DFT results

Within DFT-PBE, half-Heusler TiCoSn is found to have a spin magnetic moment of Co of 0.34 μ_B.
Heusler Co₂FeGa was studied in HSE06+D3, where its spin magnetic moment of Co equals 1.52 μ_B and its spin magnetic moment of Fe equals 3.18 μ_B.